Calculated properties

polar orthorhombic (Pca21) Hf0.5Zr0.5O2 with Ba on 6.25% of the cation sites and compensating vacancies on 3.12% of the O sites, stress-free, one quasi-random Hf15Zr15Ba2O62 cell, lowest unconstrained path found for polarization reversal in 32 formula units by GGA-PBEsol (remark: not checked against measurements; the path passes a structure below both polar states) → ferroelectric switching energy barrier 24.1 meV per formula unit
tetragonal Hf2Ni2Sn intermetallic (P4_2/mnm), r2SCAN structure by GGA-PBEsol → ρ₀λ product along a (constant mean free path approximation) 32.9 ×10⁻¹⁶ Ω m², c-axis ρ₀λ figure of merit in the constant-mean-free-path approximation 18.2 ×10⁻¹⁶ Ω m², resistivity scaling figure of merit ρλ (constant-λ approximation, from orientation-averaged σ) 25.9 ×10⁻¹⁶ Ω m²